Computed values

crystal  symmetry  system  method  DFT-scaled disordering temperature from a machine-learning potential's cluster expansion [K]  DFT-scaled temperature for complete loss of chemical long-range order from an MLIP cluster expansion (CE) [K]  proportion of anti-site defects at 1000 K (MLIP-based CE, DFT-scaled) [%]  chemical ordering energy from a cluster expansion fitted to a machine-learning potential and rescaled to DFT [meV/atom]
chalcopyrite ZnGeP2  -  pair: Ge Zn  PET-MAD scaled to r2SCAN, in a cluster expansion on structures that the potential relaxed and DFT didn't  1930  1960  0.0  99
ZnCu2SiSe4  Pmn21  pair: Cu Zn  PET-MAD scaled to r2SCAN, in a cluster expansion on structures that the potential relaxed and DFT didn't  330  330  66.7  11
CoRe3  P63/mmc  -  PET-OMATPES scaled to r2SCAN, in a cluster expansion on structures that the potential relaxed and DFT didn't  1830  1880  0.2  104